DFT results

- Al(CH3)2Cl* → Al(CH3)Cl* + CH3* on Al-terminated θ-CuAl2(001) with 21.9 preadsorbed Cu atoms per nm², surface cell area 1.46 nm²: harmonic transition-state theory on RPBE//rev-vdW-DF2 (remark: the surface itself rearranges; the layer rearranges into a lower form than its reference; an adsorbed state may be short-lived; it may split as it lands; the layer has a lower arrangement that the search missed; the barrier may be too high, as the path starts above the reactants' lowest state; counts from the reactant's rearranged layer; the top may be too high, as its layer is in a higher form than the reactant's; the layer is metastable; may be too fast, as any rise to the separated fragments isn't counted) decadic logarithm of the forward rate coefficient in s⁻¹ at 200 °C 3.0, decadic logarithm of the forward rate coefficient in s⁻¹ at 300 °C 4.9, decadic logarithm of the forward rate coefficient in s⁻¹ at 400 °C 6.2
- bond scission of adsorbed CH3I that gives CH3* and I* on molybdenum (110): harmonic transition-state theory on r²SCAN+rVV10//rev-vdW-DF2 (remark: the same calculation in rev-vdW-DF2 missed its lab check on barriers) decadic logarithm of the forward rate coefficient in s⁻¹ at 200 °C 10.8, decadic logarithm of the forward rate coefficient in s⁻¹ at 300 °C 11.2, decadic logarithm of the forward rate coefficient in s⁻¹ at 400 °C 11.5, log10(k_rev/s⁻¹) at 300 °C, per site at unit coverages -9.8, log10 of the fraction of gas-phase collisions with the surface that lead to reaction at 300 °C 0.0
- decomposition of adsorbed Al(CH3)F to adsorbed AlF and adsorbed CH3 on Al/Co-terminated CoAl(110): harmonic transition-state theory on RPBE//rev-vdW-DF2 decadic logarithm of the forward rate coefficient in s⁻¹ at 200 °C 7.9, decadic logarithm of the forward rate coefficient in s⁻¹ at 300 °C 8.5, decadic logarithm of the forward rate coefficient in s⁻¹ at 400 °C 9.0, log10(k_rev/s⁻¹) at 300 °C, per site at unit coverages 8.3
- reaction Ru(C6H6)(chd)* → Ru(cyclo[CH2CHCHCHCHCH])(C6H6)* + H* on Ru(0001) precovered with 10.1 H per nm², 1.59 nm² cell, chd: 1,3-cyclohexadiene: harmonic transition-state theory on rev-vdW-DF2 (remark: this method missed its lab check on clean surfaces' barriers; the search may have missed a lower arrangement of the layer; may be too fast, as any rise to the separated fragments isn't counted) decadic logarithm of the forward rate coefficient in s⁻¹ at 200 °C 1.5, decadic logarithm of the forward rate coefficient in s⁻¹ at 300 °C 3.4, decadic logarithm of the forward rate coefficient in s⁻¹ at 400 °C 4.8
- bond scission of adsorbed CH2CCH2 that gives CH2CCH* and H* on iridium (111): harmonic transition-state theory on optB88-vdW//rev-vdW-DF2 (remark: the same calculation in rev-vdW-DF2 missed its lab check on barriers) decadic logarithm of the forward rate coefficient in s⁻¹ at 200 °C 8.6, decadic logarithm of the forward rate coefficient in s⁻¹ at 300 °C 9.3, decadic logarithm of the forward rate coefficient in s⁻¹ at 400 °C 9.8, log10(k_rev/s⁻¹) at 300 °C, per site at unit coverages 7.5, log10 of the fraction of gas-phase collisions with the surface that lead to reaction at 300 °C 0.0
- Ta(HF)NF* → TaNF* + HF* on the N-terminated ε-TaN(10-11) surface: harmonic transition-state theory on optB88-vdW//rev-vdW-DF2 (remark: the same calculation in rev-vdW-DF2 missed its lab check on barriers; freeing the products takes more than this barrier; a reactant or product has no intact minimum) decadic logarithm of the forward rate coefficient in s⁻¹ at 200 °C 8.8, decadic logarithm of the forward rate coefficient in s⁻¹ at 300 °C 9.6, decadic logarithm of the forward rate coefficient in s⁻¹ at 400 °C 10.1
- the reaction CCHCHCHCCHCHC* → CHCHCHC* + CCHCHC* on Rh(111) precovered with 3.0 I per nm², 1.01 nm² cell: harmonic transition-state theory on RPBE//rev-vdW-DF2 decadic logarithm of the forward rate coefficient in s⁻¹ at 200 °C 4.3, decadic logarithm of the forward rate coefficient in s⁻¹ at 300 °C 6.0, decadic logarithm of the forward rate coefficient in s⁻¹ at 400 °C 7.2, log10(k_rev/s⁻¹) at 300 °C, per site at unit coverages 1.3
- the reaction Mo(OH)Cl4* + H* → MoCl4* + H2O* on Si-terminated tetragonal MoSi2(112): harmonic transition-state theory on r²SCAN+rVV10//rev-vdW-DF2 (remark: the same calculation in rev-vdW-DF2 missed its lab check on barriers; the surface itself rearranges; the saddle is only one stage's, and another may be higher; DFT didn't follow the whole path) log10 of the forward rate constant in s⁻¹ at 200 °C, per site at unit coverages -5.2, log10 of the forward rate constant in s⁻¹ at 300 °C, per site at unit coverages -2.0, log10 of the forward rate constant in s⁻¹ at 400 °C, per site at unit coverages 0.3, log10(k_rev/s⁻¹) at 300 °C, per site at unit coverages 7.5